Mn2Ge (P63/mmc, #194) | WC | calculated bandgap energy 0.0 eV